Simulation summary

At the r2SCAN level, a Ga atom (bonded to 4 O; 2.85 Å from the defect) at interstitial H (charge +1; as a hydroxyl; nearest metals Ga at 2.3 Å, Ga at 2.3 Å, Ga at 2.5 Å, Ga at 2.9 Å and In at 3.2 Å) in a-InGaO (In:Ga = 1:1) (remark: such values missed their lab check; a learned potential made the glass) shows a C_Q(⁷¹Ga) of -15.8 MHz and an asymmetry parameter η of the electric field gradient tensor of 0.40.

At the ωB97X-D3(BJ) level, the gas-phase ligand exchange In(CH3)3 + AlCl3 → In(CH3)2Cl + Al(CH3)Cl2 shows a molar reaction entropy Δ$_r$S at T = 298 K and p = 1 bar of 7.2 J/(mol K) and a ZPE correction to ΔH$_{rxn}$ of 2.2 kJ/mol.

At the r2SCAN+rVV10 level, the reaction Si2H6 → SiH3* + SiH3* on clean p(2×2)-reconstructed Si(100) surface with asymmetric dimers (1.18 nm² cell) (remark: not checked against measurements) shows a ΔE, separated reactants → adsorbed products of -2.58 eV.

At the ωB97M-V//ωB97X-D3(BJ) level, gaseous IrBr4 (name: iridium tetrabromide) (remark: a ground state's spin is unsure) shows a ground-state spin multiplicity (2S + 1) of 2.

According to transition-state theory on ωB97M-V//r2SCAN+rVV10, bis(acetylacetonato)dicarbonylruthenium adsorbed on a full inhibitor layer of acetic acid (bound by AcOH + OH* → C2H3O2* + H2O; 3.4 per nm²), less one molecule per cell, on amorphous SiO2 with 4.1 OH per nm² (1.45 nm² cell, gas at 10 Pa) (remark: not checked against measurements; one patch of a glass that a learned potential made; the slab has a lower form; with estimated vibrations) has a log10 of the equilibrium fractional coverage by the intact molecule at 250 °C, ignoring reactions of -5.4.

According to r2SCAN with semicore states, a Ga atom (bonded to 4 O at 1.81 to 1.89 Å) (the lower in coupling of 2 such) in amorphous mixed oxide of indium, gallium and zinc in the atomic proportions 2:2:1 (defect-free, quenched sample 6) (remark: such values missed their lab check; a learned potential made the glass) has a C_Q(⁷¹Ga) of 17.2 MHz.

At the r2SCAN+rVV10//rev-vdW-DF2 level, splitting of CH$_2$C(CH$_2$)N* into CH$_2$CN* + CH$_2$* on the mixed nickel/silicon-terminated NiSi(111) surface (remark: not checked against measurements; the surface itself rearranges) shows a surface reaction energy ΔE, each adsorbate in its own cell of 0.33 eV.

At the r2SCAN level, near-interface Ge dangling bond (back bonds: 2 Ge, 1 O) in Al$_2$O$_3$ on Ge(001) (0.9 Å into the Ge from interface 1, the upper (001) face of Ge against Al2O3, total charge +1, reaction: Ge-H + H in a bond of the channel → bare Ge + H2) (remark: one path at one site in one model; only H's modes are counted; not checked against measurements) shows a ZPE correction to the forward barrier (H) of -0.096 eV, a ΔZPE of the forward barrier for D of -0.068 eV, a zero-point contribution to the barrier of the back reaction with hydrogen of -0.058 eV, a zero-point correction to the reverse barrier with deuterium of -0.041 eV, a ZPE correction to the reaction energy (H) of -0.038 eV and a ZPE correction to the reaction energy (D) of -0.027 eV.

According to r2SCAN-D4//ωB97X-D3(BJ), the gas-phase ion-pair formation e⁻ + SnH3Et → SnH2Et⁺ + H⁻ + e⁻ (remark: not checked against measurements) has a thermochemical reaction threshold ΔE(0 K) of 9.52 eV.

According to r2SCAN+rVV10, polar orthorhombic (Pca21) ZrO$_2$ with Ba on 6.25% of the cation sites and compensating vacancies on 3.12% of the O sites ((111) film at +2% biaxial strain, one quasi-random Zr30Ba2O62 cell) (remark: the polar phase is strongly distorted) has a V per cation of 35.07 Å3, a ⟨δ$_{polar}$⟩ of the anions from fluorite sites of 0.196 Å and an average in-plane stress (positive = tensile, negative = compressive) of 2.7 GPa.

At the r2SCAN+rVV10 level, a single In atom adsorbed on a suspended 2H-MoTe$_2$ monolayer (remark: not checked against measurements) shows a binding energy of the free neutral atom to the sheet (positive if bound) of 1.34 eV.

At the HSE06 level, the point defect Y$_{\mathrm{Zr}}$ in O4 Si1 Zr1 [I4$_1$/amd, No. 141] (in its lowest form at each charge) (remark: not checked against measurements) shows a lowest eigenvalue of the elastic dipole tensor in charge state -1, with the Fermi level at the VBM (positive for lattice expansion) of 11.8 eV, a P$_2$ (principal elastic dipole components ordered P$_1$ ≤ P$_2$ ≤ P$_3$, positive = expansive), q = -1, E$_F$ = E$_{VBM}$ of 11.8 eV and a largest elastic dipole eigenvalue at charge -1, Fermi energy at the valence-band maximum (positive if the lattice expands) of 12.9 eV.